LAK on r2SCAN geometries run on low-density amorphous InGaZnO₄ (5.24 g/cm³), O atom (bonded to 2 In and 1 Ga; 2.74 Å from the defect) at interstitial H (charge -1; as H on metal; nearest metals Zn at 1.6 Å, In at 2.0 Å, Ga at 2.9 Å, Ga at 3.1 Å and In at 3.3 Å) (remark: such values missed their lab check; a learned potential made the glass; usually not the lowest form at this charge) finished: oxygen-17 quadrupolar coupling C_Q = 4.72 MHz
r²SCAN run on amorphous InGaZnO_x (In/Ga/Zn molar ratio 3/1/2), O atom (bonded to 2 In and 1 Ga; 3.67 Å from the defect) at interstitial H (charge +1; as a hydroxyl; nearest metals Zn at 2.3 Å, Zn at 2.3 Å, Zn at 2.5 Å, In at 2.6 Å and In at 2.7 Å) (remark: such values missed their lab check; a learned potential made the glass) finished: oxygen-17 quadrupolar coupling C_Q = -3.38 MHz, asymmetry parameter of the nuclear quadrupole interaction = 0.84
LAK on r2SCAN geometries run on amorphous InGaZnO_x (In/Ga/Zn molar ratio 2/1/1), O atom (bonded to 3 In and 1 Zn; 3.76 Å from the defect) at interstitial H (charge +1; as a hydroxyl; nearest metals Ga at 2.5 Å, In at 2.6 Å, In at 2.6 Å, Zn at 2.8 Å and In at 2.9 Å) (remark: such values missed their lab check; a learned potential made the glass; the sign means little, as η is near 1) finished: oxygen-17 quadrupolar coupling C_Q = 1.53 MHz
LAK on r2SCAN geometries run on a-InZnO (In:Zn = 1:2), O atom (bonded to 2 In and 2 Zn; 2.85 Å from the defect) at an O vacancy holding one H (charge -1; as H on metal; the missing O was bonded to 1 In and 2 Zn; nearest metals Zn at 1.8 Å, Zn at 2.0 Å, In at 2.2 Å, In at 3.2 Å and Zn at 3.3 Å) (remark: such values missed their lab check; a learned potential made the glass; it may ionize in a larger cell; metals trap two of the electrons, and in HSE06 such forms are almost never as stable as charge +1) finished: oxygen-17 quadrupolar coupling C_Q = -3.82 MHz
LAK on r2SCAN geometries run on a-InZnO (In:Zn = 1:1), O atom (bonded to 1 In and 2 Zn; 3.90 Å from the defect) at interstitial H (charge +1; as a hydroxyl; nearest metals In at 2.5 Å, In at 2.7 Å, In at 2.7 Å, Zn at 2.8 Å and Zn at 2.9 Å) (remark: such values missed their lab check; a learned potential made the glass; includes a lasting rearrangement of the glass; the sign means little, as η is near 1) finished: oxygen-17 quadrupolar coupling C_Q = 2.70 MHz
r²SCAN run on amorphous InGaZnO_x (In/Ga/Zn molar ratio 5/1/6), O atom (bonded to 1 In and 3 Zn; 3.04 Å from the defect) at an O vacancy (charge +2; the missing O was bonded to 2 In and 2 Zn; nearest metals Zn at 2.0 Å, Zn at 2.4 Å, In at 2.4 Å, In at 2.7 Å and Zn at 3.0 Å) (remark: such values missed their lab check; a learned potential made the glass) finished: oxygen-17 quadrupolar coupling C_Q = -2.13 MHz, asymmetry parameter of the nuclear quadrupole interaction = 0.58
LAK on r2SCAN geometries run on amorphous InGaZnO_x (In/Ga/Zn molar ratio 2/1/2), O atom (bonded to 1 In and 2 Zn; 3.26 Å from the defect) at an O vacancy holding two H (charge +2; as one H on metal and a hydroxyl; the missing O was bonded to 1 In, 1 Ga and 2 Zn; nearest metals Zn at 1.8 Å, Zn at 2.0 Å, Ga at 2.2 Å, In at 2.9 Å and Zn at 3.3 Å) (remark: such values missed their lab check; a learned potential made the glass) finished: oxygen-17 quadrupolar coupling C_Q = 3.73 MHz
r²SCAN run on amorphous Ga-Zn oxide (Ga:Zn = 1:2), O atom (bonded to 1 Ga and 2 Zn at 1.82 to 1.93 Å), defect-free, quenched sample 2 (remark: such values missed their lab check; a learned potential made the glass; the sign means little, as η is near 1) finished: oxygen-17 quadrupolar coupling C_Q = 4.44 MHz, asymmetry parameter of the nuclear quadrupole interaction = 0.97
r²SCAN run on a-GaZnO (Ga:Zn = 1:5), O atom (bonded to 3 Zn; to 4 Zn without the defect; 4.00 Å from the defect) at an O vacancy (charge 0; the missing O was bonded to 4 Zn; nearest metals Zn at 1.5 Å, Zn at 1.6 Å, Zn at 2.3 Å, Zn at 2.4 Å and Zn at 3.6 Å) (remark: such values missed their lab check; a learned potential made the glass; the sign means little, as η is near 1) finished: oxygen-17 quadrupolar coupling C_Q = 2.65 MHz, asymmetry parameter of the nuclear quadrupole interaction = 0.94
HSE06 on r2SCAN geometries run on amorphous InGaZnO_x (In/Ga/Zn molar ratio 1/1/2), O atom (bonded to 3 In and 1 Ga; 3.31 Å from the defect) at an O vacancy holding two H (charge +2; as one H on metal and a hydroxyl; the missing O was bonded to 3 In and 1 Zn; nearest metals Zn at 1.9 Å, In at 2.0 Å, In at 2.3 Å, In at 2.9 Å and Zn at 3.7 Å) (remark: such values missed their lab check; a learned potential made the glass) finished: oxygen-17 quadrupolar coupling C_Q = 2.16 MHz
LAK on r2SCAN geometries run on amorphous InGaZnO_x (In/Ga/Zn molar ratio 4/2/3), O atom (bonded to 3 In and 1 Ga at 1.99 to 2.21 Å), melt-quench model no. 4, without defects (remark: such values missed their lab check; a learned potential made the glass) finished: oxygen-17 quadrupolar coupling C_Q = 1.94 MHz
r²SCAN run on amorphous InGaZnO_x (In/Ga/Zn molar ratio 1/3/2), O atom (bonded to 1 In, 1 Ga and 2 Zn at 1.86 to 2.22 Å), melt-quench model no. 7, without defects (remark: such values missed their lab check; a learned potential made the glass) finished: oxygen-17 quadrupolar coupling C_Q = -3.35 MHz, asymmetry parameter of the nuclear quadrupole interaction = 0.56
r²SCAN run on amorphous In-Zn oxide (In:Zn = 1:3), O atom (bonded to 4 Zn; 3.83 Å from the defect) at an O vacancy (charge 0; the missing O was bonded to 1 In and 3 Zn; nearest metals In at 1.7 Å, Zn at 1.8 Å, Zn at 1.9 Å, Zn at 2.3 Å and Zn at 3.4 Å) (remark: such values missed their lab check; a learned potential made the glass) finished: oxygen-17 quadrupolar coupling C_Q = 3.45 MHz, asymmetry parameter of the nuclear quadrupole interaction = 0.80
LAK on r2SCAN geometries run on amorphous In-Ga-Zn oxide (In:Ga:Zn = 1:1:4), O atom (bonded to 1 Ga and 2 Zn at 1.82 to 2.08 Å), defect-free, quenched sample 1 (remark: such values missed their lab check; a learned potential made the glass) finished: oxygen-17 quadrupolar coupling C_Q = 3.30 MHz
HSE06 on r2SCAN geometries run on amorphous In-Ga oxide (In:Ga = 2:1), O atom (bonded to 4 In at 2.07 to 2.28 Å), defect-free, quenched sample 2 (remark: such values missed their lab check; a learned potential made the glass) finished: oxygen-17 quadrupolar coupling C_Q = -1.95 MHz
HSE06 on r2SCAN geometries run on a-GaZnO (Ga:Zn = 2:1), O atom (neighbours Ga at 1.87 Å (which has 4 O), Zn at 2.00 Å (5 O), Zn at 2.00 Å (3 O), Ga at 2.33 Å (5 O); H at 2.22 Å; 2.22 Å from the defect) at an O vacancy holding one H (charge -1; as H on metal; the missing O was bonded to 2 Ga and 1 Zn; nearest metals Ga at 1.3 Å, Ga at 2.0 Å, Zn at 2.1 Å, Ga at 3.1 Å and Ga at 3.3 Å) (remark: such values missed their lab check; a learned potential made the glass; metals trap two of the electrons, and in HSE06 such forms are almost never as stable as charge +1) finished: oxygen-17 quadrupolar coupling C_Q = 4.77 MHz, asymmetry parameter of the nuclear quadrupole interaction = 0.52
r²SCAN run on amorphous InGaZnO_x (In/Ga/Zn molar ratio 2/2/1), O atom (bonded to 2 Ga and 1 Zn at 1.85 to 2.05 Å), melt-quench model no. 1, without defects (remark: such values missed their lab check; a learned potential made the glass) finished: oxygen-17 quadrupolar coupling C_Q = 4.33 MHz, asymmetry parameter of the nuclear quadrupole interaction = 0.83
HSE06 on r2SCAN geometries run on amorphous In2O3, O atom (bonded to 3 In; 3.38 Å from the defect) at interstitial H (charge -1; as a hydroxyl; nearest metals In at 2.6 Å, In at 2.7 Å, In at 3.0 Å, In at 3.1 Å and In at 3.2 Å) (remark: such values missed their lab check; a learned potential made the glass; it may ionize in a larger cell; metals trap two of the electrons, and in HSE06 such forms are almost never as stable as charge +1; includes a lasting rearrangement of the glass) finished: oxygen-17 quadrupolar coupling C_Q = 5.53 MHz
r2SCAN with semicore states run on a-InGaO (In:Ga = 3:1), O atom (bonded to 3 In and 1 Ga at 2.01 to 2.28 Å), melt-quench model no. 4, without defects (remark: such values missed their lab check; a learned potential made the glass) finished: oxygen-17 quadrupolar coupling C_Q = 3.33 MHz
r²SCAN run on amorphous In-Ga-Zn oxide (In:Ga:Zn = 4:1:1), O atom (bonded to 3 In and 1 Zn; 3.97 Å from the defect) at interstitial H (charge -1; as a hydroxyl; nearest metals Zn at 2.3 Å, In at 2.5 Å, In at 2.6 Å, In at 2.6 Å and In at 2.8 Å) (remark: such values missed their lab check; a learned potential made the glass; it may ionize in a larger cell; metals trap two of the electrons, and in HSE06 such forms are almost never as stable as charge +1) finished: oxygen-17 quadrupolar coupling C_Q = 4.17 MHz, asymmetry parameter of the nuclear quadrupole interaction = 0.44
LAK on r2SCAN geometries run on a-InZnO (In:Zn = 2:1), O atom (bonded to 2 In and 2 Zn; 2.80 Å from the defect) at an O vacancy (charge 0; the missing O was bonded to 2 In and 2 Zn; nearest metals In at 1.7 Å, Zn at 2.2 Å, In at 2.4 Å, Zn at 2.6 Å and Zn at 3.3 Å) (remark: such values missed their lab check; a learned potential made the glass) finished: oxygen-17 quadrupolar coupling C_Q = -2.38 MHz
r²SCAN run on amorphous InGaZnO_x (In/Ga/Zn molar ratio 1/3/6), O atom (bonded to 3 Ga at 1.83 to 2.05 Å), melt-quench model no. 3, without defects (remark: such values missed their lab check; a learned potential made the glass) finished: oxygen-17 quadrupolar coupling C_Q = 5.36 MHz, asymmetry parameter of the nuclear quadrupole interaction = 0.25
LAK on r2SCAN geometries run on amorphous InGaZnO_x (In/Ga/Zn molar ratio 3/2/1), O atom (neighbours In at 2.04 Å (which has 5 O), In at 2.07 Å (4 O), In at 2.25 Å (4 O); 3.54 Å from the defect) at an O vacancy (charge 0; the missing O was bonded to 2 In and 1 Ga; nearest metals In at 1.8 Å, In at 2.3 Å, Ga at 2.6 Å, Ga at 3.0 Å and Ga at 3.3 Å) (remark: such values missed their lab check; a learned potential made the glass; it may ionize in a larger cell) finished: oxygen-17 quadrupolar coupling C_Q = 5.45 MHz, asymmetry parameter of the nuclear quadrupole interaction = 0.56